Simulation summary

normal Ge-Ge bond near the interface between nitrided GeO2 and Ge(001), 1.1 Å into the Ge from interface 2, total charge 0, reaction: among the atoms of Ge-Ge + NH3, a step that breaks Ge-N, Ge-Ge and N-H and forms Ge-H, Ge-H, Ge-O and Ge-N; RPBE (remark: one path at one site in one model; a more direct path may be much lower; an end point may not be fully relaxed; more than one step, with one saddle converged; not checked against measurements); ETS − EFS 0.87 eV